Simulation summary

Stillinger-Weber (force field) predicts that ordered Hg0.25Zn0.75S (space group R3m) has a single-crystal elastic constant C44 of 21.48 GPa, a Voigt-Reuss-Hill Poisson ratio ν_VRH of 0.361, a longitudinal wave velocity of the polycrystalline aggregate of 4.742 km s⁻¹, a polycrystalline transverse sound velocity of 2.210 km s⁻¹ and a Debye temperature from elastic constants of 268.3 K.
PET-MAD-S 1.6 (machine-learned potential) gives BiCaBa (space group P4/nmm) a single-crystal elastic constant C44 of 12.81 GPa, a Voigt-Reuss-Hill Poisson ratio ν_VRH of 0.238, a longitudinal wave velocity of the polycrystalline aggregate of 2.937 km s⁻¹, a polycrystalline transverse sound velocity of 1.723 km s⁻¹ and a Debye temperature from elastic constants of 168.4 K.
PET-OMat-S (machine-learned potential) predicts that InAuCu2 (space group P4/mmm) has a single-crystal elastic constant C44 of 48.71 GPa, a Voigt-Reuss-Hill Poisson ratio ν_VRH of 0.375, a longitudinal wave velocity of the polycrystalline aggregate of 3.583 km s⁻¹, a polycrystalline transverse sound velocity of 1.603 km s⁻¹ and a Debye temperature from elastic constants of 214.5 K.
PET-OMat-S (machine-learned potential) predicts that MnFe3Pd (space group I4mm) has a single-crystal elastic constant C44 of 83.93 GPa, a Voigt-Reuss-Hill Poisson ratio ν_VRH of 0.318, a longitudinal wave velocity of the polycrystalline aggregate of 4.651 km s⁻¹, a polycrystalline transverse sound velocity of 2.402 km s⁻¹ and a Debye temperature from elastic constants of 341.1 K.
PET-OMat-S (machine-learned potential) gives YHf4Ni5 (space group P4/mmm) a single-crystal elastic constant C44 of 36.03 GPa, a Voigt-Reuss-Hill Poisson ratio ν_VRH of 0.367, a longitudinal wave velocity of the polycrystalline aggregate of 4.030 km s⁻¹, a polycrystalline transverse sound velocity of 1.848 km s⁻¹ and a Debye temperature from elastic constants of 242.7 K.
PBEsol gives AlFe7 (space group I4/mmm) a single-crystal elastic constant C44 of 145.1 GPa, a Voigt-Reuss-Hill Poisson ratio ν_VRH of 0.259, a longitudinal wave velocity of the polycrystalline aggregate of 6.118 km s⁻¹, a polycrystalline transverse sound velocity of 3.491 km s⁻¹ and a Debye temperature from elastic constants of 518.4 K.
PET-OMat-S (machine-learned potential) gives MoNb4 (space group R-3m) a single-crystal elastic constant C44 of 43.61 GPa, a Voigt-Reuss-Hill Poisson ratio ν_VRH of 0.438, a longitudinal wave velocity of the polycrystalline aggregate of 4.972 km s⁻¹, a polycrystalline transverse sound velocity of 1.653 km s⁻¹ and a Debye temperature from elastic constants of 214.8 K.
PET-MAD-S 1.6 (machine-learned potential) predicts that SrGeF (space group R-3m) has a single-crystal elastic constant C44 of 39.66 GPa, a Voigt-Reuss-Hill Poisson ratio ν_VRH of 0.247, a longitudinal wave velocity of the polycrystalline aggregate of 4.773 km s⁻¹, a polycrystalline transverse sound velocity of 2.765 km s⁻¹ and a Debye temperature from elastic constants of 332.4 K.
PET-OMat-S (machine-learned potential) predicts that AlMo4 (space group I4/m) has a single-crystal elastic constant C44 of 109.8 GPa, a Voigt-Reuss-Hill Poisson ratio ν_VRH of 0.309, a longitudinal wave velocity of the polycrystalline aggregate of 6.248 km s⁻¹, a polycrystalline transverse sound velocity of 3.285 km s⁻¹ and a Debye temperature from elastic constants of 438.0 K.
SevenNet-0 (machine-learned potential) gives CoRh4 (space group I4/m) (on the lattice of IrRh4) a single-crystal elastic constant C44 of 80.70 GPa, a Voigt-Reuss-Hill Poisson ratio ν_VRH of 0.368, a longitudinal wave velocity of the polycrystalline aggregate of 5.010 km s⁻¹, a polycrystalline transverse sound velocity of 2.288 km s⁻¹ and a Debye temperature from elastic constants of 316.4 K.
MACE-MPA-0 (machine-learned potential) gives Ni3Pd2PtCo4 (space group P4mm) a single-crystal elastic constant C44 of 116.2 GPa, a Voigt-Reuss-Hill Poisson ratio ν_VRH of 0.311, a longitudinal wave velocity of the polycrystalline aggregate of 5.380 km s⁻¹, a polycrystalline transverse sound velocity of 2.814 km s⁻¹ and a Debye temperature from elastic constants of 403.8 K.
MACE-MPA-0 (machine-learned potential) predicts that HgPdLa2Sb2O2 (space group P-4m2) has a single-crystal elastic constant C44 of 28.61 GPa, a Voigt-Reuss-Hill Poisson ratio ν_VRH of 0.329, a longitudinal wave velocity of the polycrystalline aggregate of 3.707 km s⁻¹, a polycrystalline transverse sound velocity of 1.872 km s⁻¹ and a Debye temperature from elastic constants of 223.6 K.
PET-OMAD-S (machine-learned potential) predicts that NiRbO6I (space group P312) has a single-crystal elastic constant C44 of 15.23 GPa, a Voigt-Reuss-Hill Poisson ratio ν_VRH of 0.280, a longitudinal wave velocity of the polycrystalline aggregate of 4.635 km s⁻¹, a polycrystalline transverse sound velocity of 2.561 km s⁻¹ and a Debye temperature from elastic constants of 340.7 K.
r2SCAN predicts that ScNiLiAl (space group F-43m) has a single-crystal elastic constant C44 of 62.08 GPa, a Voigt-Reuss-Hill Poisson ratio ν_VRH of 0.252, a longitudinal wave velocity of the polycrystalline aggregate of 6.561 km s⁻¹, a polycrystalline transverse sound velocity of 3.780 km s⁻¹ and a Debye temperature from elastic constants of 512.0 K.
HSE06 gives PbAgLa2 (space group Fm-3m) a single-crystal elastic constant C44 of 25.78 GPa, a Voigt-Reuss-Hill Poisson ratio ν_VRH of 0.340, a longitudinal wave velocity of the polycrystalline aggregate of 3.109 km s⁻¹, a polycrystalline transverse sound velocity of 1.530 km s⁻¹ and a Debye temperature from elastic constants of 164.1 K.
EAM (force field) gives Ag8Co (space group I4/mmm) (remark: not the ground state) a single-crystal elastic constant C44 of 55.31 GPa, a Voigt-Reuss-Hill Poisson ratio ν_VRH of 0.353, a longitudinal wave velocity of the polycrystalline aggregate of 3.948 km s⁻¹, a polycrystalline transverse sound velocity of 1.883 km s⁻¹ and a Debye temperature from elastic constants of 247.9 K.
PET-OMat-S (machine-learned potential) predicts that MgLiSeH (space group R-3m) has a single-crystal elastic constant C44 of 12.87 GPa, a Voigt-Reuss-Hill Poisson ratio ν_VRH of 0.338, a longitudinal wave velocity of the polycrystalline aggregate of 4.088 km s⁻¹, a polycrystalline transverse sound velocity of 2.022 km s⁻¹ and a Debye temperature from elastic constants of 254.9 K.
Stillinger-Weber (force field) predicts that Cd2HgS3 (space group P3m1) has a single-crystal elastic constant C44 of 32.01 GPa, a Voigt-Reuss-Hill Poisson ratio ν_VRH of 0.266, a longitudinal wave velocity of the polycrystalline aggregate of 4.366 km s⁻¹, a polycrystalline transverse sound velocity of 2.464 km s⁻¹ and a Debye temperature from elastic constants of 279.3 K.
EAM (force field) predicts that Al5CoFe4 (space group P4/mmm) has a single-crystal elastic constant C44 of 66.11 GPa, a Voigt-Reuss-Hill Poisson ratio ν_VRH of 0.309, a longitudinal wave velocity of the polycrystalline aggregate of 5.210 km s⁻¹, a polycrystalline transverse sound velocity of 2.737 km s⁻¹ and a Debye temperature from elastic constants of 384.4 K.
Stillinger-Weber (force field) predicts that HgZn4SSe4 (space group R3m) has a single-crystal elastic constant C44 of 25.15 GPa, a Voigt-Reuss-Hill Poisson ratio ν_VRH of 0.323, a longitudinal wave velocity of the polycrystalline aggregate of 4.163 km s⁻¹, a polycrystalline transverse sound velocity of 2.130 km s⁻¹ and a Debye temperature from elastic constants of 249.2 K.
PET-OMat-S (machine-learned potential) gives PdCoSi4 (space group R-3m) a single-crystal elastic constant C44 of 49.43 GPa, a Voigt-Reuss-Hill Poisson ratio ν_VRH of 0.357, a longitudinal wave velocity of the polycrystalline aggregate of 6.108 km s⁻¹, a polycrystalline transverse sound velocity of 2.880 km s⁻¹ and a Debye temperature from elastic constants of 396.5 K.
PET-OMat-S (machine-learned potential) predicts that Ni2La3N6 (space group I4/mmm) has a single-crystal elastic constant C44 of 48.62 GPa, a Voigt-Reuss-Hill Poisson ratio ν_VRH of 0.341, a longitudinal wave velocity of the polycrystalline aggregate of 5.689 km s⁻¹, a polycrystalline transverse sound velocity of 2.795 km s⁻¹ and a Debye temperature from elastic constants of 393.7 K.
HSE12 predicts that AlPt2Ti (space group P4/mmm) (remark: doubtful: differences from other cells or methods may come from unequal k-meshes, smearings or other settings) has a single-crystal elastic constant C44 of 116.5 GPa.
SevenNet-l3i5 (machine-learned potential) gives Pb4SSeTe2 (space group P4/mmm) a single-crystal elastic constant C44 of 11.09 GPa, a Voigt-Reuss-Hill Poisson ratio ν_VRH of 0.286, a longitudinal wave velocity of the polycrystalline aggregate of 2.928 km s⁻¹, a polycrystalline transverse sound velocity of 1.602 km s⁻¹ and a Debye temperature from elastic constants of 167.1 K.
vdW-DF2 gives CuAsN2 (space group I-42d) a single-crystal elastic constant C44 of 72.30 GPa, a Voigt-Reuss-Hill Poisson ratio ν_VRH of 0.288, a longitudinal wave velocity of the polycrystalline aggregate of 5.810 km s⁻¹, a polycrystalline transverse sound velocity of 3.170 km s⁻¹ and a Debye temperature from elastic constants of 452.4 K.
SevenNet-0 (machine-learned potential) gives HgZn5S4Se2 (space group P3m1) a single-crystal elastic constant C44 of 19.58 GPa, a Voigt-Reuss-Hill Poisson ratio ν_VRH of 0.332, a longitudinal wave velocity of the polycrystalline aggregate of 4.236 km s⁻¹, a polycrystalline transverse sound velocity of 2.124 km s⁻¹ and a Debye temperature from elastic constants of 251.5 K.
PET-MAD-S 1.6+D3(BJ) (machine-learned potential) predicts that Al2Ca2Te5 (space group P-3m1) has a single-crystal elastic constant C44 of 12.32 GPa and a Voigt-Reuss-Hill Poisson ratio ν_VRH of 0.289.
SevenNet-l3i5 (machine-learned potential) predicts that Ga5Co4Rh (space group P4/mmm) has a single-crystal elastic constant C44 of 69.43 GPa and a Voigt-Reuss-Hill Poisson ratio ν_VRH of 0.380.
MACE-MPA-0 (machine-learned potential) gives PdMn2Ti3 (space group P4/mmm) a single-crystal elastic constant C44 of 54.42 GPa, a Voigt-Reuss-Hill Poisson ratio ν_VRH of 0.326, a longitudinal wave velocity of the polycrystalline aggregate of 5.776 km s⁻¹, a polycrystalline transverse sound velocity of 2.933 km s⁻¹ and a Debye temperature from elastic constants of 406.9 K.
MACE-MPA-0 (machine-learned potential) gives TiNbCo4Ag2 (space group P-4m2) a single-crystal elastic constant C44 of 71.08 GPa and a Voigt-Reuss-Hill Poisson ratio ν_VRH of 0.370.
PET-MAD-S 1.6 (machine-learned potential) predicts that MgHg2SeTe2 (space group P3m1) (on the lattice of Hg2CdSeTe2) has a single-crystal elastic constant C44 of 10.83 GPa, a Voigt-Reuss-Hill Poisson ratio ν_VRH of 0.346, a longitudinal wave velocity of the polycrystalline aggregate of 2.922 km s⁻¹, a polycrystalline transverse sound velocity of 1.418 km s⁻¹ and a Debye temperature from elastic constants of 147.4 K.
r2SCAN+rVV10 gives MnLa2CdO6 (space group R-3) a single-crystal elastic constant C44 of 32.95 GPa, a max. atomic spin moment ms of 2.635 Bohr magnetons, a mL (most magnetic element) of -0.021 Bohr magnetons, a Voigt-Reuss-Hill Poisson ratio ν_VRH of 0.376, a longitudinal wave velocity of the polycrystalline aggregate of 5.547 km s⁻¹ and a polycrystalline transverse sound velocity of 2.475 km s⁻¹.